{"formula": "ZrNb8", "sg": "C2/m", "xc": "optPBE-vdW", "electronic density of states near the Fermi level (within about 0.4 eV) [states/eV per atom]": 1.427}
{"formula": "Al5NiTi", "sg": "R3m", "xc": "HISS", "electronic density of states near the Fermi level (within about 0.4 eV) [states/eV per atom]": 0.357}
{"formula": "Al3Nb12Ti", "sg": "Pmmm", "case": "neutral missing Nb atom (VNb) (site 2 of 5), 32-site supercell", "xc": "HISS", "electronic density of states near the Fermi level (within about 0.4 eV) [states/eV per atom]": 0.754}
{"formula": "IrGe4", "sg": "P3_121", "case": "Zn at the Ir position (ZnIr), 1-in-6 replacement", "xc": "HSE06 hybrid DFT", "electronic density of states near the Fermi level (within about 0.4 eV) [states/eV per atom]": 0.226}
{"formula": "AlAu2Ag4Cu2", "sg": "Cm", "xc": "DFT-LDA", "electronic density of states near the Fermi level (within about 0.4 eV) [states/eV per atom]": 0.290}
{"formula": "Y9Cu2Pd22Au3", "sg": "P1", "case": "close pair", "xc": "r2SCAN meta-GGA", "electronic density of states near the Fermi level (within about 0.4 eV) [states/eV per atom]": 0.379, "energy of the pair relative to the two isolated defects [eV]": 0.116}
{"formula": "Mo10B5C", "sg": "Cmme", "case": "middle pair", "xc": "r2SCAN meta-GGA", "electronic density of states near the Fermi level (within about 0.4 eV) [states/eV per atom]": 0.517}
{"formula": "Pt5Al", "sg": "P-62m", "case": "neutral H interstitial, 36-atom cell", "xc": "DFT (PBEsol)", "electronic density of states near the Fermi level (within about 0.4 eV) [states/eV per atom]": 0.885}
{"formula": "Ir4TaMg3", "sg": "P4/mmm", "case": "neutral missing Ta atom (VTa), 32-site supercell", "xc": "OFR2", "electronic density of states near the Fermi level (within about 0.4 eV) [states/eV per atom]": 0.442}
{"formula": "GaAuLa6", "sg": "C2/m", "xc": "HSE06 hybrid DFT", "electronic density of states near the Fermi level (within about 0.4 eV) [states/eV per atom]": 0.776}
{"formula": "Te3As4", "sg": "R-3m", "xc": "optB88-vdW", "remark": "doubtful", "electronic density of states near the Fermi level (within about 0.4 eV) [states/eV per atom]": 0.225}
{"formula": "RuTiZr2N4", "sg": "P2_1/m", "xc": "DFT (PBEsol)", "electronic density of states near the Fermi level (within about 0.4 eV) [states/eV per atom]": 0.266, "Voigt–Reuss–Hill shear modulus [GPa]": 157.5, "Hill-averaged Young's modulus [GPa]": 399.1, "Poisson's ratio ν_H in the Hill approximation": 0.267, "isotropic aggregate V_P [km s⁻¹]": 8.058, "transverse elastic wave velocity in the polycrystal [km s⁻¹]": 4.541}
{"formula": "Co8MoNb3", "sg": "P3m1", "case": "neutral missing Nb atom (VNb) (next to 12 Co, 1 Mo and 3 Nb), 36-site supercell", "xc": "HSE06 hybrid DFT", "electronic density of states near the Fermi level (within about 0.4 eV) [states/eV per atom]": 0.511, "spin polarisation of the electronic states near the Fermi level [%]": -5.50, "total spin magnetic moment of the cell [μ_B]": 51.89, "maximum local spin moment [μ_B]": 2.180}
{"formula": "Sc6GeAs2Te3", "sg": "P-1", "case": "neutral Ge-on-Sc antisite defect (GeSc) (next to 2 As, 1 Ge and 3 Te), 36-site supercell", "xc": "DFT-LDA", "electronic density of states near the Fermi level (within about 0.4 eV) [states/eV per atom]": 0.375}
{"formula": "Al4NiRu3", "sg": "Pmmm", "xc": "HSE06 hybrid DFT", "electronic density of states near the Fermi level (within about 0.4 eV) [states/eV per atom]": 0.272}
{"formula": "ZnPd4Ti2Mg", "sg": "R-3m", "case": "neutral Pd-on-Mg antisite defect (PdMg), 32-site supercell", "xc": "HSE06 hybrid DFT", "electronic density of states near the Fermi level (within about 0.4 eV) [states/eV per atom]": 0.613}
{"formula": "YAgAl", "sg": "P31m", "case": "Ni substituting for Ag (next to 6 Al and 3 Y), 1 in 9", "xc": "r2SCAN+rVV10", "electronic density of states near the Fermi level (within about 0.4 eV) [states/eV per atom]": 0.561}
{"formula": "InAu4P10", "sg": "R3m", "xc": "r2SCAN meta-GGA", "electronic density of states near the Fermi level (within about 0.4 eV) [states/eV per atom]": 0.262}
{"formula": "Y2BaS3", "sg": "P-3m1", "xc": "optB88-vdW", "electronic density of states near the Fermi level (within about 0.4 eV) [states/eV per atom]": 0.398}
{"formula": "Ag2NiCo5", "sg": "Cm", "case": "neutral missing Ag atom (VAg) (next to 2 Ag and 11 Co), 24-site supercell", "xc": "DFT (PBEsol)", "electronic density of states near the Fermi level (within about 0.4 eV) [states/eV per atom]": 1.096, "spin polarisation of the electronic states near the Fermi level [%]": -68.54, "total spin magnetic moment of the cell [μ_B]": 26.86, "maximum local spin moment [μ_B]": 1.756}
{"formula": "Rh2Te", "sg": "P31m", "case": "neutral Te-on-Rh antisite defect (TeRh) (4-fold site), 27-site supercell", "xc": "DFT (PBEsol)", "remark": "doubtful: a label or description may not fit the structure that was computed", "electronic density of states near the Fermi level (within about 0.4 eV) [states/eV per atom]": 0.460}
{"formula": "Ag4Al3", "sg": "Immm", "case": "neutral N interstitial, 35-atom cell", "xc": "r2SCAN meta-GGA", "electronic density of states near the Fermi level (within about 0.4 eV) [states/eV per atom]": 0.259}
{"formula": "InPt2Sc2", "sg": "P4/mbm", "case": "neutral In-on-Sc antisite defect (InSc), 30-site supercell", "xc": "r2SCAN meta-GGA", "electronic density of states near the Fermi level (within about 0.4 eV) [states/eV per atom]": 0.571}
{"formula": "Cu3SbS4", "sg": "Pmn2_1", "xc": "DFT-LDA", "remark": "doubtful: the average over energy may be far from the value at the Fermi level itself, and can even change the other way", "electronic density of states near the Fermi level (within about 0.4 eV) [states/eV per atom]": 0.235}
{"formula": "Pd5La2Si2", "sg": "P4/mmm", "case": "neutral Pd-on-La antisite defect (PdLa) (12-fold site), 36-site supercell", "xc": "DFT (PBEsol)", "electronic density of states near the Fermi level (within about 0.4 eV) [states/eV per atom]": 0.547}
{"formula": "GaTi3N2", "sg": "P6_3/mmc", "case": "neutral missing Ga atom (VGa), 48-site supercell", "xc": "HSE06 hybrid DFT", "electronic density of states near the Fermi level (within about 0.4 eV) [states/eV per atom]": 0.414}
{"formula": "Nb2TaCN2", "sg": "P3m1", "case": "Se at the C position (SeC) (site 1 of 2), 1-in-8 replacement", "xc": "DFT (PBEsol)", "electronic density of states near the Fermi level (within about 0.4 eV) [states/eV per atom]": 0.321}
{"formula": "Fe2O3", "sg": "R-3c", "experiment": "Fe2O3 (hematite, R-3c): ordered moment = 4.9 μB (for Fe, bulk)", "xc": "GAM", "electronic density of states near the Fermi level (within about 0.4 eV) [states/eV per atom]": 0.896, "spin polarisation of the electronic states near the Fermi level [%]": -27.63, "maximum local spin moment [μ_B]": 3.066}
{"formula": "RuCs2Cl5Br", "sg": "I4mm", "case": "neutral missing Ru atom (VRu), 36-site supercell", "xc": "SCAN+rVV10", "electronic density of states near the Fermi level (within about 0.4 eV) [states/eV per atom]": 0.276, "spin polarisation of the electronic states near the Fermi level [%]": -81.68, "total spin magnetic moment of the cell [μ_B]": 6, "maximum local spin moment [μ_B]": 1.500}
{"formula": "AgPdO3", "sg": "Cmmm", "case": "neutral Ag-on-Pd antisite defect (AgPd), 30-site supercell", "xc": "HSE06 hybrid DFT", "electronic density of states near the Fermi level (within about 0.4 eV) [states/eV per atom]": 0.231}
{"formula": "Y3O", "sg": "P6_322", "case": "neutral missing O atom (VO), 24-site supercell", "xc": "r2SCAN+SOC", "electronic density of states near the Fermi level (within about 0.4 eV) [states/eV per atom]": 1.134}
{"formula": "Al4CuNi3", "sg": "Im-3m", "xc": "DFT-LDA", "electronic density of states near the Fermi level (within about 0.4 eV) [states/eV per atom]": 0.340}